At the r2SCAN level, triclinic AuCdF$_{5}$ in P$\bar{1}$, No. 2 (on the lattice of CaAuF5) shows a hole mass (harmonic mean over directions) of 2.133 m_e, a shear modulus (Hill average) of 12.73 GPa, a Young's modulus (Hill average) of 31.83 GPa, a Poisson's ratio (Hill average) of 0.251 and a longitudinal speed of sound in a polycrystal of 2.600 km/s.